{"compound": "thorite (ThSiO₄)", "method": "r²SCAN", "formation energy [eV/atom]": -3.63, "observed": "formation enthalpy = -2117.5 kJ/mol (thorite, 298.15 K)"}
{"compound": "ZnSnS2", "space_group": "Pnma", "method": "r²SCAN", "formation energy [eV/atom]": -0.69}
{"compound": "ScP₅", "space_group": "P2₁/m", "method": "r²SCAN", "formation energy [eV/atom]": -0.53}
{"compound": "NaAsF4", "space_group": "C2", "method": "PBEsol", "formation energy [eV/atom]": -2.35}
{"compound": "Sr₂AuTaO₆", "space_group": "I4/m", "method": "r²SCAN", "formation energy [eV/atom]": -2.46}
{"compound": "Sr₂CaPN", "space_group": "Ima2", "method": "r²SCAN", "formation energy [eV/atom]": -1.09}
{"compound": "SrGa₂P₂", "space_group": "P6₃/mmc", "method": "r2SCAN+rVV10", "formation energy [eV/atom]": -0.79}
{"compound": "Ca2H2O", "space_group": "P-3m1", "method": "r²SCAN", "formation energy [eV/atom]": -1.64}
{"compound": "V₃Re₃OsSi", "space_group": "R-3m", "method": "r²SCAN", "formation energy [eV/atom]": -0.41}
{"compound": "Sr₄Al₄Si₄H₃", "space_group": "P3m1", "method": "r²SCAN", "formation energy [eV/atom]": -0.50}
{"compound": "β-ThAs₂", "method": "r2SCAN+rVV10", "formation energy [eV/atom]": -1.22}
{"compound": "NaICl4", "space_group": "P4/mcc", "method": "r²SCAN", "formation energy [eV/atom]": -0.82}